DFT results

HISS gives a P vacancy near the interface of Al2O3 on In-terminated InP(001) (2.0 Å into the InP from interface 1, the upper cation-terminated (001) face of InP against Al2O3, at a site bonded to 4 In) (remark: one site in one model; includes a wider rearrangement of the stack; not converged with the cell's size; a charge may be bound only by the small cell; the same calculation in HSE06 missed its lab check) a thermodynamic charge transition level ε(0/-1) referenced to the InP valence band maximum of 1.54 eV.
hybrid DFT (HSE06) gives a •In≡P2O dangling bond with an added F, near the HfO2/InP(001) interface with In termination (interface 2: InP(001)/HfO2, lower InP face, cation termination, 1.0 Å into InP) (remark: one site in one model; a lower structure may be missing; the passivant doesn't stay bonded at the defect; the defect moves or rebonds away from this site; its depth differs with its charge; this method missed its lab check) a thermodynamic charge transition level ε(+2/0) referenced to the InP valence band maximum of 0.81 eV.